Calculated properties

crystal  system  method  remark  result
w-GaN with Mg at 18.8% of the metal sites and charge-balancing vacancies at 6.25% of the N sites  stress-free, one Ga₃₉Mg₉N₄₅ SQS, most favourable unconstrained ferroelectric reversal path identified in a cell of 48 f.u.  r²SCAN+rVV10  not checked against measurements  ferroelectric switching barrier 84.2 meV per formula unit
wurtzite Al₀.₇₅Sc₀.₂₅N with zirconium substituted on 6.25% of cation sites and a compensating cation-vacancy concentration of 2.08% of cation sites  (0001)-oriented film at +2% epitaxial strain, biaxial, one Al₃₂Sc₁₂Zr₃N₄₈ special quasirandom structure, uniform switching through the hexagonal layered (h-BN-type) phase  r²SCAN+rVV10  not checked against measurements  ferroelectric switching barrier 103.5 meV per formula unit; energy offset of the reversed-polarization state from the starting state, without dopant migration 8.3 meV per formula unit; P_s = ΔP/2 along the c axis 87.0 μC/cm²
wurtzite Zn0.67Mg0.33O with Hf on 4.17% of the cation sites and compensating vacancies on 4.17% of the cation sites  stress-free, one quasi-random Zn28Mg16Hf2O48 cell, lowest unconstrained path found for polarization reversal in 48 formula units  r²SCAN+rVV10  not checked against measurements  ferroelectric switching barrier 13.1 meV per formula unit
Pca2₁ ZrO₂ with 3.12% V on cation sites and 1.56% N on anion sites  no applied stress, Zr₃₁VO₆₃N quasirandom supercell (one configuration), homogeneous reversal via polar-spacer layer interchange  r2SCAN meta-GGA  not checked against measurements  ferroelectric switching barrier 34.4 meV per formula unit; energy offset of the reversed-polarization state from the starting state, without dopant migration 8.3 meV per formula unit; P_s = ΔP/2 along the c axis 47.6 μC/cm²
polar orthorhombic (Pca21) Hf₀.₅Zr₀.₅O₂ with Al on 6.25% of the cation sites and Ta on 6.25% of the cation sites  (001) film biaxially strained by 0%, one Hf₁₄Zr₁₄Al₂Ta₂O₆₄ SQS, P reversal in 32 f.u., lowest path found, path unconstrained  r2SCAN meta-GGA  not checked against measurements  ferroelectric switching barrier 25.7 meV per formula unit
HfO₂:Ag (Pca2₁, 6.25% cation-site substitution, 4.69% of O sites vacant for charge balance)  zero stress, single Hf₃₀Ag₂O₆₁ SQS, homogeneous polarization switching via the tetragonal phase  DFT (PBEsol)  not checked against measurements; the tetragonal structure is no minimum here, so the path may pass by others  ferroelectric switching barrier 30.6 meV per formula unit; energy offset of the reversed-polarization state from the starting state, without dopant migration 11.5 meV per formula unit; P_s = ΔP/2 along the c axis 40.4 μC/cm²
polar orthorhombic (Pca21) HfO2 with Sc on 12.5% of the cation sites and compensating vacancies on 3.12% of the O sites  (111) film at -2% biaxial strain, one quasi-random Hf28Sc4O62 cell, uniform polarization reversal through the tetragonal structure  HSE06 on r²SCAN+rVV10 geometries  not checked against measurements; includes an atom's hop to another site; the tetragonal structure is distorted  ferroelectric switching barrier 55.3 meV per formula unit
wurtzite ZnO with Na on 8.33% of the cation sites and In on 8.33% of the cation sites  stress-free, one quasi-random Zn40Na4In4O48 cell, uniform polarization reversal through the layered hexagonal structure  DFT (PBEsol)  not checked against measurements  ferroelectric switching barrier 76.4 meV per formula unit; energy offset of the reversed-polarization state from the starting state, without dopant migration 7.1 meV per formula unit; P_s = ΔP/2 along the c axis 79.1 μC/cm²
wurtzite AlN with Ca on 8.33% of the cation sites and Zr on 8.33% of the cation sites  (0001) film at +2% biaxial strain, one quasi-random Al40Ca4Zr4N48 cell, lowest unconstrained path found for polarization reversal in 48 formula units  HSE06 on r²SCAN+rVV10 geometries  not checked against measurements  ferroelectric switching barrier 60.1 meV per formula unit
wurtzite Al₀.₆₇Sc₀.₃₃N with Si on 8.33% of the cation sites and C on 8.33% of the anion sites  stress-free, one Al₂₈Sc₁₆Si₄C₄N₄₄ SQS, most favourable unconstrained ferroelectric reversal path identified in a cell of 48 f.u.  r²SCAN+rVV10  not checked against measurements  ferroelectric switching barrier 63.9 meV per formula unit
polar orthorhombic (Pca21) HfO₂ with Ba on 3.12% of the cation sites and Mo on 3.12% of the cation sites  stress-free, one Hf₃₀BaMoO₆₄ SQS, most favourable unconstrained ferroelectric reversal path identified in a cell of 32 f.u.  HSE06 on r²SCAN+rVV10 geometries  not checked against measurements  ferroelectric switching barrier 27.7 meV per formula unit
polar orthorhombic (Pca21) ZrO2 with Sc on 3.12% of the cation sites and V on 3.12% of the cation sites  stress-free, one quasi-random Zr30ScVO64 cell, uniform polarization reversal with the polar and spacer layers swapping roles  r²SCAN+rVV10  not checked against measurements  ferroelectric switching barrier 28.5 meV per formula unit; energy offset of the reversed-polarization state from the starting state, without dopant migration -1.0 meV per formula unit; P_s = ΔP/2 along the c axis 48.9 μC/cm²
polar orthorhombic (Pca21) Hf₀.₅Zr₀.₅O₂ with Ba on 6.25% of the cation sites and W on 6.25% of the cation sites  stress-free, one Hf₁₄Zr₁₄Ba₂W₂O₆₄ SQS, most favourable unconstrained ferroelectric reversal path identified in a cell of 32 f.u.  HSE06 on r²SCAN+rVV10 geometries  not checked against measurements  ferroelectric switching barrier 1.0 meV per formula unit
wurtzite Al₀.₆₇Sc₀.₃₃N with Zn on 4.17% of the cation sites and O on 4.17% of the anion sites  zero stress, single Al₃₀Sc₁₆Zn₂N₄₆O₂ SQS, homogeneous polarization switching via the nonpolar h-BN-like phase  HSE06 on r²SCAN+rVV10 geometries  not checked against measurements  ferroelectric switching barrier 86.5 meV per formula unit
polar orthorhombic (Pca21) Hf0.5Zr0.5O2 with Ca on 3.12% of the cation sites and W on 3.12% of the cation sites  stress-free, one quasi-random Hf15Zr15CaWO64 cell, uniform polarization reversal with the polar and spacer layers swapping roles  r²SCAN+rVV10  not checked against measurements  ferroelectric switching barrier 50.9 meV per formula unit; energy offset of the reversed-polarization state from the starting state, without dopant migration 0.3 meV per formula unit; P_s = ΔP/2 along the c axis 53.0 μC/cm²
w-Al₀.₇₅Sc₀.₂₅N with 6.25% O on the anion sublattice and 2.08% compensating vacancies on the cation sublattice  (0001)-oriented film at -1% epitaxial strain, biaxial, one Al₃₅Sc₁₂N₄₅O₃ special quasirandom structure, uniform switching through the hexagonal layered (h-BN-type) phase  DFT-LDA  not checked against measurements  ferroelectric switching barrier 308.9 meV per formula unit; energy offset of the reversed-polarization state from the starting state, without dopant migration 9.4 meV per formula unit
wz-GaN:Mg,Ti with 16.7% Mg and 16.7% Ti as percentages of all cation sites  (0001)-oriented film at -2% epitaxial strain, biaxial, one Ga₃₂Mg₈Ti₈N₄₈ special quasirandom structure, uniform switching through the hexagonal layered (h-BN-type) phase  DFT (PBEsol)  not checked against measurements  ferroelectric switching barrier 469.8 meV per formula unit; energy offset of the reversed-polarization state from the starting state, without dopant migration 1.1 meV per formula unit; P_s = ΔP/2 along the c axis 135.8 μC/cm²
polar orthorhombic (Pca21) HfO2 with Si on 3.12% of the cation sites and Sn on 3.12% of the cation sites  stress-free, one quasi-random Hf30SiSnO64 cell, uniform polarization reversal with oxygen crossing the cation planes, through Pbcm  DFT-LDA  not checked against measurements  ferroelectric switching barrier 168.8 meV per formula unit; energy offset of the reversed-polarization state from the starting state, without dopant migration 1.6 meV per formula unit; P_s = ΔP/2 along the c axis 73.0 μC/cm²
wz-ZnO:Na,Ga with 4.17% Na and 4.17% Ga as percentages of all cation sites  stress-free, one Zn₄₄Na₂Ga₂O₄₈ SQS, most favourable unconstrained ferroelectric reversal path identified in a cell of 48 f.u.  HSE06 on r²SCAN+rVV10 geometries  not checked against measurements  ferroelectric switching barrier 49.0 meV per formula unit
Hf₀.₅Zr₀.₅O₂:Sr (Pca2₁, 6.25% cation-site substitution, 3.12% of O sites vacant for charge balance)  (001) film biaxially strained by -2%, one Hf₁₅Zr₁₅Sr₂O₆₂ SQS, P reversal in 32 f.u., lowest path found, path unconstrained  r2SCAN meta-GGA  not checked against measurements; the path passes a structure below both polar states  ferroelectric switching barrier 12.7 meV per formula unit
polar orthorhombic (Pca21) HfO₂ with Sc on 9.38% of the cation sites and V on 9.38% of the cation sites  stress-free, one Hf₂₆Sc₃V₃O₆₄ SQS, most favourable unconstrained ferroelectric reversal path identified in a cell of 32 f.u.  DFT (PBEsol)  not checked against measurements  ferroelectric switching barrier 27.3 meV per formula unit
HfO₂:Ca (Pca2₁, 6.25% cation-site substitution, 3.12% of O sites vacant for charge balance)  (001) film, 0% biaxial strain, Hf₃₀Ca₂O₆₂ SQS cell, homogeneous polarization switching with polar and spacer layers interchanged  DFT (PBEsol)  not checked against measurements  ferroelectric switching barrier 67.8 meV per formula unit; energy offset of the reversed-polarization state from the starting state, without dopant migration 44.5 meV per formula unit; P_s = ΔP/2 along the c axis 47.3 μC/cm²
Hf₀.₅Zr₀.₅O₂:Sr (Pca2₁, 3.12% cation-site substitution, 1.56% of O sites vacant for charge balance)  (001) film, +2% biaxial strain, Zr₁₆Hf₁₅SrO₆₃ SQS cell, homogeneous polarization switching with polar and spacer layers interchanged  r2SCAN meta-GGA  not checked against measurements  ferroelectric switching barrier 12.9 meV per formula unit; energy offset of the reversed-polarization state from the starting state, without dopant migration 9.9 meV per formula unit; P_s = ΔP/2 along the c axis 39.0 μC/cm²
wurtzite-phase AlN in which arsenic occupies 4.17% of the anion positions  lowest unconstrained ferroelectric switching pathway identified for 48 f.u., Al₄₈N₄₆As₂ supercell, zero external stress  DFT (PBEsol)  not checked against measurements  ferroelectric switching barrier 91.9 meV per formula unit